{"formula": "glassy InGaZnO4", "case": "O atom (bonded to 2 In and 2 Ga; 3.09 Å from the defect) at an O vacancy (charge 0; the missing O was bonded to 1 Ga and 3 Zn; nearest metals Ga at 1.5 Å, Zn at 1.5 Å, Zn at 2.6 Å, Zn at 2.7 Å and Ga at 3.6 Å)", "xc": "LAK on r2SCAN geometries", "remark": "such values missed their lab check; a learned potential made the glass; the sign means little, as η is near 1", "nuclear quadrupole coupling constant C_Q of ¹⁷O [MHz]": 1.78}
{"formula": "dissociation of [TaCl2(OH)4]⁻ into [TaOCl2(OH)3]²⁻ and H⁺ in water", "xc": "LC-ωPBE-D3(BJ)/SMD//B3LYP-D4 with no outer waters and a literature proton hydration energy", "remark": "the same calculation in ωB97M-V/SMD missed its lab check; the method's mean absolute error on like measurements is 4.1 log units", "acid ionization constant (pK_a) at 25 °C": 7.7}
{"formula": "4H-carborundum", "case": "interstitial tantalum, M_tot = 1 μ_B at q = +2, M_tot = 0 μ_B at q = +1", "xc": "HISS + one-dimensional multiphonon theory with HSE06 coupling", "remark": "from an extrapolated curve; other routes probably dominate; such values missed their lab check badly, and real capture can be far faster", "direct multiphonon electron capture cross-section at 300 K, charge state +2 [cm²]": 7.4e-21}
{"formula": "amorphous AlF3", "case": "reaction AlH2* + F* → Al vacancy + AlH2F(g) at a top Al atom (originally bonded to 5 F), 1.39 nm² cell", "xc": "ωB97M-V//r2SCAN+rVV10", "remark": "not checked against measurements; a state may be metastable; one site of one small amorphous model", "etch product desorption energy [eV]": 3.57}
{"formula": "formation of Al(N(CH3)2)* and Cl* from Al(N(CH3)2)Cl* on the Al3Sc(111) surface terminated by aluminum and scandium", "xc": "harmonic transition-state theory on r2SCAN+rVV10//rev-vdW-DF2", "remark": "the same calculation in rev-vdW-DF2 missed its lab check on barriers", "log10(k_f/s⁻¹) at 200 °C": 8.6, "log10(k_f/s⁻¹) at 300 °C": 9.5, "log10(k_f/s⁻¹) at 400 °C": 10.2, "lg(k_rev/s⁻¹) at 300 °C, site-normalised, unit coverages": 10.3}
{"formula": "the gas-phase reaction Zr(SiMe3)Cl3 → ZrCl3 + SiMe3", "xc": "a collision-limit estimate on ωB97M-V//PBE0-D3(BJ)", "remark": "not checked against measurements", "upper-bound log10 k(p→∞) at 200 °C, with k in s⁻¹": -6.7, "upper-bound log10 k(p→∞) at 300 °C, with k in s⁻¹": -2.2, "upper-bound log10 k(p→∞) at 400 °C, with k in s⁻¹": 1.0}
{"formula": "CH3C(CH)N* → CH3CN* + CH* on Ni(111)", "xc": "r2SCAN+rVV10//rev-vdW-DF2", "remark": "the same calculation in rev-vdW-DF2 missed its lab check", "transition-state energy relative to the adsorbed reactant [eV]": 1.14}
{"formula": "self-trapped holes (a peroxide at charge +2) in amorphous In-Ga-Zn oxide (In:Ga:Zn = 1:3:2)", "case": "charge +2, as a peroxide ion, with O bonded to Ga at 2.08 Å, In at 2.16 Å, and O bonded to Ga at 1.96 Å, Ga at 2.05 Å, Zn at 2.45 Å", "xc": "r2SCAN meta-GGA", "remark": "a learned potential made the glass; the holes would rather be in the valence band", "O–O bond length [Å]": 1.498, "highest harmonic frequency from a partial Hessian of the defect atoms only [cm⁻¹]": 830, "Bader charge averaged over those O atoms [e]": -0.71}
{"formula": "reaction Ir(CH2CHCHCH2)(Cp)* → Ir(cyclo[CCHCHCHCH])(CH2CHCHCH2)* + H* on Ir(111)", "xc": "rev-vdW-DF2", "remark": "this method puts whole depositions too far uphill", "energy of reaction with all species adsorbed separately [eV]": -3.13}
{"formula": "substitutional Pt on the Pd site in amorphous Pd78Cu6Si16", "case": "site average", "xc": "PBEsol on r2SCAN geometries", "remark": "the same calculation in r2SCAN missed its lab check; a learned potential made the glass; some hops end in hardly any well; sites were chosen for an easy hop of the host's atom", "activation energy of the vacancy hop relative to that of Pd itself (difference in barriers minus vacancy binding) [eV]": 0.10}
{"formula": "alpha-quartz silicon dioxide", "sg": "P3221", "case": "iron on the silicon site, M_tot = 3 μ_B at q = +1, M_tot = 4 μ_B at q = 0", "xc": "r2SCAN meta-GGA", "remark": "such energies were too low in their lab check", "classical (Franck-Condon) emission energy for radiative electron capture at charge +1 [eV]": 5.16, "vertical optical ionization energy, hole to the valence band, initial charge state +1 [eV]": 1.44}
{"formula": "h-BN", "sg": "P63/mmc", "case": "interstitial F", "xc": "DD-RSH-CAM", "F–B nearest-neighbour bond length for charge +1 [Å]": 1.39, "F–B nearest-neighbour bond length for charge 0 [Å]": 1.43, "F–B nearest-neighbour bond length for charge -1 [Å]": 1.40}